With harmonic transition-state theory on optB88-vdW//rev-vdW-DF2, we obtain for the reaction RuO(Cp)* → Ru(Cp)* + O* on Ru(0001) (remark: the same calculation in rev-vdW-DF2 missed its lab check on barriers) a decadic logarithm of the forward rate coefficient in s⁻¹ at 200 °C of 11.3, a decadic logarithm of the forward rate coefficient in s⁻¹ at 300 °C of 11.6, a decadic logarithm of the forward rate coefficient in s⁻¹ at 400 °C of 11.8 and a log10 of the reverse rate constant in s⁻¹ at 300 °C, per site at unit coverages of 5.3.
With harmonic transition-state theory on rev-vdW-DF2, we obtain for the reaction MoCp2* + O* → Mo(Cp)* + cyclo[CH(O)CHCHCHCH]* on Mo(111) (remark: this method missed its lab check on barriers; only an estimate, as no saddle converged) a base-10 logarithm of the per-site forward rate constant in s⁻¹ at 200 °C and unit coverages of -10.0, a base-10 logarithm of the per-site forward rate constant in s⁻¹ at 300 °C and unit coverages of -6.0, a base-10 logarithm of the per-site forward rate constant in s⁻¹ at 400 °C and unit coverages of -3.2 and a log10 of the reverse rate constant in s⁻¹ at 300 °C, per site at unit coverages of 1.5.